Calculated properties

Q: What does EAM (force field) give for Co3Cu10Ni3 in Cmmm, No. 65?
A: The average volume per atom is 11.5 Å^3/atom.

Q: What does HSE06 give for AgBSe2 in I-42d, No. 122?
A: The average volume per atom is 19.0 Å^3/atom.

Task: estimate the MACE-MPA-0 (machine-learned potential) result for MgO6Zn5 in C2/m, No. 12.
Answer: average volume per atom 10.1 Å^3/atom

Q: What does MACE-MPA-0 (machine-learned potential) give for CoGaZr4 in I422, No. 97?
A: The average volume per atom is 19.4 Å^3/atom.

Task: estimate the r2SCAN result for Cs4O4Rh in C2/m, No. 12.
Answer: average volume per atom 24.6 Å^3/atom

Q: What does r2SCAN give for Al2CeZn2 in I4/mmm, No. 139?
A: The average volume per atom is 19.2 Å^3/atom.

Task: estimate the PBEsol result for Pb3SeSn2Te4 in I4/mmm, No. 139.
Answer: average volume per atom 31.5 Å^3/atom

Q: What does PBEsol give for ordered Ag3TeSe3Br0.5Cl0.5 in R3m, No. 160?
A: The average volume per atom is 27.1 Å^3/atom.

Q: What does LDA give for FeTa in Pm-3m, No. 221?
A: The average volume per atom is 13.5 Å^3/atom.

Q: What does EAM (force field) give for CoCu5Pt in Cm, No. 8?
A: The average volume per atom is 12.0 Å^3/atom.

Q: What does r2SCAN+D3(BJ) give for IO2Ta in Cmcm, No. 63?
A: The average volume per atom is 19.1 Å^3/atom.

Task: estimate the PBEsol result for Ni4Co8Pd3Pt in P3m1.
Answer: average volume per atom 11.7 Å^3/atom

Q: What does MACE-MPA-0 (machine-learned potential) give for Ag8Rh in I4/mmm, No. 139?
A: The average volume per atom is 17.5 Å^3/atom.

Task: estimate the r2SCAN result for AlCa2IrRh in Imm2, No. 44.
Answer: average volume per atom 20.4 Å^3/atom

Task: estimate the HSE06 result for ordered Ir2Si0.25Ge0.75 in Pm, No. 6.
Answer: average volume per atom 13.9 Å^3/atom

Task: estimate the r2SCAN result for Ir3Te2 in R32, No. 155.
Answer: average volume per atom 20.1 Å^3/atom

Task: estimate the PET-OMat-S (machine-learned potential) result for SrCuCo2F8 in Cmmm.
Answer: average volume per atom 14.0 Å^3/atom

Q: What does r2SCAN give for Ti2NbGe6 in C222?
A: The average volume per atom is 15.9 Å^3/atom.

Task: estimate the r2SCAN result for Pt3Ru4 in I4/mmm, No. 139.
Answer: average volume per atom 14.3 Å^3/atom

Q: What does PBEsol give for As2B5PSb2 in Imm2, No. 44?
A: The average volume per atom is 14.7 Å^3/atom.

Task: estimate the PBEsol result for ordered Sc0.25Ga0.5Al0.25N in Pm, No. 6.
Answer: average volume per atom 11.8 Å^3/atom

Q: What does r2SCAN give for Pb4SnSe2STe2 in Amm2?
A: The average volume per atom is 31.0 Å^3/atom.

Task: estimate the r2SCAN result for ordered Lu2Sn0.5Ge0.5Te in I-4, No. 82.
Answer: average volume per atom 37.4 Å^3/atom

Task: estimate the MACE-MPA-0 (machine-learned potential) result for GeSi5V2W in C2, No. 5.
Answer: average volume per atom 13.2 Å^3/atom

Task: estimate the r2SCAN result for Al8Co3Cu3Ni2 in Amm2, No. 38.
Answer: average volume per atom 12.0 Å^3/atom

Task: estimate the PBEsol result for FeNi2Pt in I4/mmm, No. 139.
Answer: average volume per atom 11.9 Å^3/atom

Task: estimate the r2SCAN result for O3Sr in Aea2, No. 41.
Answer: average volume per atom 14.3 Å^3/atom

Q: What does MACE-MPA-0 (machine-learned potential) give for ordered ZnAl0.75In0.25NO in P1, No. 1?
A: The average volume per atom is 12.0 Å^3/atom.

Task: estimate the r2SCAN result for ordered Al0.25In0.75P in Cmce, No. 64.
Answer: average volume per atom 20.0 Å^3/atom

Task: estimate the MACE-MPA-0 (machine-learned potential) result for ordered SrNiGe0.5Si0.5 in P4mm, No. 99 (remark: doubtful: it relaxed to a cell whose proportions differ from the given one's by over 8%).
Answer: average volume per atom 22.9 Å^3/atom

Q: What does HSE06+D3(BJ) give for CuNi2S5Te in Cm, No. 8?
A: The average volume per atom is 15.7 Å^3/atom.

Task: estimate the MACE-MPA-0 (machine-learned potential) result for Ag2O6TeZn2 in C2/m, No. 12.
Answer: average volume per atom 14.9 Å^3/atom